{"compound": "CmAu2Ge2", "space_group": "P21/m", "method": "DFT-r2SCAN", "largest local moment [μ_B]": 6.92, "μ_0M_s [T]": 0.00, "magnitude of the spin polarization at the Fermi level [%]": 0.0, "FM stabilisation energy against the most favourable competing order [meV per magnetic atom]": -7}
{"compound": "NaOH", "space_group": "R-3, rhombohedral", "method": "DFT-PBE", "elastic shear modulus [GPa]": 3.5, "Young's modulus [GPa]": 10}
{"compound": "Ti5Al2C3", "space_group": "R-3m, rhombohedral", "method": "DFT-r2SCAN", "formation energy per atom [eV/atom]": -0.85}
{"compound": "Na4Fe2SiAs4", "space_group": "I-42m, tetragonal", "method": "DFT-r2SCAN", "density [g cm⁻³]": 3.80, "E_hull (compound itself excluded from the hull) [meV per atom]": 135, "cohesive energy [eV/atom]": 3.02}
{"compound": "SrAl2O4", "space_group": "I-4", "expt.": "SrAl2O4 (P21): formation enthalpy = -2340.5 kJ/mol, or -3.4654 eV/atom (298 K)", "method": "DFT-r2SCAN", "formation energy per atom [eV/atom]": -3.26}
{"compound": "Zn2GeS4", "space_group": "I-4", "method": "DFT-r2SCAN", "density [g cm⁻³]": 3.81, "E_hull (compound itself excluded from the hull) [meV per atom]": 19, "cohesive energy [eV/atom]": 3.38}
{"compound": "double perovskite Ba2CdWO6", "space_group": "Fm-3m", "method": "r2SCANh", "calculated band-gap energy [eV]": 4.36}
{"compound": "SrRhSi", "space_group": "P4/nmm", "system": "no spin", "method": "DFT-r2SCAN", "formation energy per atom [eV/atom]": -0.85}